r2SCAN+rVV10 gives Fm-3m TiN(100) on Fm-3m NdS(100) an interface separation energy of 0.872 J/m^2, a shortest interfacial contact distance of 2.78 Å and a contact potential V_c of 0.562 eV.

r2SCAN+rVV10 with HSE06 band edges gives a fcc Cu(110)/trigonal SiO2(01-11) stack (remark: this method failed a lab check: a barrier's change between two metals on one substrate) an n-type barrier height of 3.49 eV and a p-type barrier height of 4.38 eV. In the lab, Cu on SiO2 (amorphous) shows a Schottky barrier for electrons of 3.8 eV (film, zero oxide field, internal photoemission).

r2SCAN gives tetragonal BiCu2Sc5 (P4/mmm, #123) a shear elastic modulus of 37 GPa and a Young's modulus E of 94 GPa.

r2SCAN+rVV10 gives a hexagonal Ti(10-10)/hexagonal AlN(11-20) stack, coincidence cell 2 (remark: this method failed a lab check: work of separation) an interface separation energy of 3.41 J/m^2.

r2SCAN+rVV10 predicts that P-4m2 HgCdTe2(112) [zincblende (110)] on I-42d AgAlSe2(101) has an interface separation energy of 0.481 J/m^2, a shortest interfacial contact distance of 2.78 Å and a dipole potential step across the interface of -0.250 eV.

r2SCAN with HSE06 band edges gives Os deposited on InGaAs2(001) (remark: this method failed a lab check: a barrier's change between two contacts on one III–V crystal; this method failed a lab check: a barrier's change between two nitrides or other such compounds on Si or Ge) an n-type barrier height of 0.106 eV and a p-type barrier height of 0.413 eV.

r2SCAN+rVV10 gives a rock-salt MgO(100)/SiC(100) (F-43m) stack, coincidence cell 2 a shortest interfacial contact distance of 1.75 Å.

r2SCAN+rVV10 gives a TaN(10-10) (P-62m)/tetragonal Ga2AsP(112) [zincblende (110)] stack, coincidence cell 4 a shortest interfacial contact distance of 2.02 Å.

r2SCAN+rVV10 gives a fcc Ag(100)/cubic BaO(100) stack a shortest interfacial contact distance of 2.80 Å and a dipole potential step across the interface of 1.99 eV.

r2SCAN+rVV10 predicts that a cubic ScS(100)/rock-salt HoAs(100) stack has an interface separation energy of 0.763 J/m^2, a shortest interfacial contact distance of 2.87 Å and a contact potential V_c of -1.28 eV.

r2SCAN+rVV10 predicts that spinel-type ZnGa2O4(001) with a Pd(001) overlayer has an interfacial distance of 1.54 Å.

PBEsol predicts that tetragonal Al3PtNd (I4mm, #107) (species: Mg, start: crystal) has a first-step magnesium uptake by weight of starting material of 11.6 %.

r2SCAN+rVV10 predicts that a rhombohedral Ti5Al2C3(0001)/hexagonal GaN(0001)A stack, coincidence cell 2 has a shortest interfacial contact distance of 1.97 Å and a dipole potential step across the interface of -1.39 eV.

r2SCAN+rVV10 with HSE06 band edges predicts that an orthorhombic YF3(101)/monoclinic LaNbO4(22-1) heterostructure has a VBO (YF3 − LaNbO4) of -2.90 eV and a CBO (YF3 − LaNbO4) of 2.15 eV.

HSE06 + spin-orbit coupling predicts that the junction between GaSb0.9375As0.0625 and AlAs grown on In0.8125Ga0.1875As0.3125P0.6875(110) has a CBO (AlAs − GaSb0.9375As0.0625) of 0.0792 eV, a VBO (GaSb0.9375As0.0625 − AlAs) of 1.36 eV, a calculated band gap of GaSb0.9375As0.0625 of 0.384 eV and a calculated band gap of AlAs of 1.83 eV.

a dielectric-dependent hybrid + spin-orbit coupling gives β-Al0.75In0.25GaO3/β-Al1.25In0.5Ga0.25O3 on β-Al1.25In0.5Ga0.25O3(010) (remark: this method failed a lab check: barrier for holes) a VBO (β-Al0.75In0.25GaO3 − β-Al1.25In0.5Ga0.25O3) of 0.191 eV.